PBEsol predicts that CeCu2Ge2 (I4/mmm) has a largest local spin magnetic moment μ_spin of 0.398 Bohr magnetons. In experiments on it, the ordered moment is 0.74 μB (ThCr2Si2 type, for Ce, incommensurate modulated order, neutron powder diffraction).

HSE06 gives FeNbS4 (P-6m2) a largest local spin magnetic moment μ_spin of 2.700 Bohr magnetons.

PBE gives ScCrC2 (Cmcm) a largest local spin magnetic moment μ_spin of 0.000 Bohr magnetons.

PBE gives BiRuO3 (R3m) (using the BiAlO3 cell parameters) (remark: doubtful) a largest local spin magnetic moment μ_spin of 0.270 Bohr magnetons.